Computed values

We ran rMS-RPBEl on Sc3As2Se (Immm) and found that its density of states within about 0.2 eV of the Fermi level is 0.298 states/eV per atom.

We ran SOGGA on Ga3Co2V (P4/mmm) and found that its density of states within about 0.2 eV of the Fermi level is 0.635 states/eV per atom.

When the (110) surface of Fe2VSc (P4/mmm) (4.1 Å thick) is calculated with PBEsol (remark: doubtful), the density of states within about 0.2 eV of the Fermi level is 0.988 states/eV per atom, the spin polarisation near the Fermi level is -20.68 % and the largest spin moment on one atom is 1.589 μB.

When the (100) surface of Al2Ga2Mg (I4/mmm) (6.2 Å thick) is calculated with PBEsol+D3, the density of states within about 0.2 eV of the Fermi level is 0.387 states/eV per atom.

When the (010) surface of RuRh2Pt6 (C2/m) (5.8 Å film) is calculated with PBEsol, the density of states within about 0.2 eV of the Fermi level is 1.746 states/eV per atom.

We ran LDA on the (10-10) surface of AgMg3Ca2 (P63/mmc) (5.3 Å thick) (remark: doubtful) and found that its density of states within about 0.2 eV of the Fermi level is 0.715 states/eV per atom.

When the (010) surface of TaMo (C2/m) (9.0 Å film) is calculated with HSE06, the density of states within about 0.2 eV of the Fermi level is 0.643 states/eV per atom.

When BiIn2Sr (Pmmn) is calculated with PBEsol, the density of states within about 0.2 eV of the Fermi level is 0.322 states/eV per atom.

We ran r²SCAN on NiCoIr2 (I-4m2) and found that its density of states within about 0.2 eV of the Fermi level is 1.140 states/eV per atom, its mean Fermi velocity is 3.415 10⁵ m/s, its shear modulus (Hill average) is 168.7 GPa, its Young's modulus (Hill average) is 430.3 GPa, its elastic constant C11 is 456.9 GPa and its elastic constant C12 is 253.1 GPa.

We ran TM on ZnAuTi4 (P4/mmm) and found that its density of states within about 0.2 eV of the Fermi level is 0.650 states/eV per atom.

We ran r2SCAN+rVV10+SOC on the (001) surface of Al2CoY (Cmcm) (14.0 Å thick) and found that its density of states within about 0.2 eV of the Fermi level is 0.645 states/eV per atom.

When the (10-11) surface of Ru4Ir (R-3m) (6.9 Å film) is calculated with BEEF-vdW, the density of states within about 0.2 eV of the Fermi level is 1.363 states/eV per atom.

When the (110) surface of CuAgHf2 (P4mm) (14.1 Å thick) is calculated with GAM, the density of states within about 0.2 eV of the Fermi level is 0.665 states/eV per atom.

When the (001) surface of AuLa2 (Pnma) (18.8 Å thick) is calculated with r2SCAN+SOC, the density of states within about 0.2 eV of the Fermi level is 0.998 states/eV per atom.

When the (101) surface of Ti5NiGa4 (P4/mmm) (11.0 Å film) is calculated with PBEsol, the density of states within about 0.2 eV of the Fermi level is 0.865 states/eV per atom, the spin polarisation near the Fermi level is -1.01 % and the largest spin moment on one atom is 0.654 μB.

When the (010) surface of Sc3CoAg2 (Cmmm) (20.5 Å film) is calculated with PBEsol, the density of states within about 0.2 eV of the Fermi level is 0.793 states/eV per atom.